DFT results

| Formula | Space group | Functional | Opposite-spin valence band edge below the VBM [eV] | Opposite-spin conduction band edge above the CBM [eV] |
|---|---|---|---|---|
| Ca₄EuO(BO₃)₃ | #8 | r²SCAN | 0.52 | 3.70 |
| Tl₂UNpS₆ | #14 | r2SCAN+rVV10 | 0.18 | 0.09 |
| CrPTe | #198 | r²SCAN | 0.26 | 0.30 |
| Cs₃AmSb₂O₆ | #164 | r²SCAN | 1.58 | 1.28 |
| Bi₄VTe₇ | #164 | r2SCAN+rVV10 | 0.35 | 0.01 |
| Cs₂VF₆ | #63 | r2SCAN+U | 2.54 | 0.76 |
| Na₃CaMgCr₃Si₈O₂₄ | #3 | r2SCAN+U | 1.01 | 0.84 |
| SrAl3(BO3)4 | R32 | r²SCAN | 0.04 | 6.84 |
| CmVS₃ | #62 | r²SCAN | 0.17 | 0.02 |
| MnTiV2O6 | P1 | r2SCAN+U | 0.68 | 0.60 |
| Mg7FeSi4O16 | P-1 | r2SCAN+U | 0.84 | 0.25 |
| CrPaOsO₆ | #163 | r2SCAN+U | 0.50 | 0.98 |